* FeB-type YNi, +1.12% shear deformation between [010] and [001]: DFT-PBE mean distance to the nearest neighbour 2.698 Å, shortest distance from Y to its first shell of neighbours 2.885 Å, longest distance from Y to its first shell of neighbours 2.983 Å